DFT results

wurtzite-structure AlN with 16.7% of its cation sites occupied by Ga, σ = 0, single SQS configuration, Al40Ga8N48 by r2SCAN+rVV10 => mean Bader charge of Al 2.50 e, mean Bader charge of Ga 1.66 e, mean Bader charge of N -2.36 e
rock salt AlN with Mg on 4.17% of the cation sites and O on 4.17% of the anion sites, stress-free, one quasi-random Al46Mg2N46O2 cell by r2SCAN+rVV10 => mean Bader charge of Al 2.54 e, mean Bader charge of Mg 1.72 e, mean Bader charge of O -1.80 e, mean Bader charge of N -2.54 e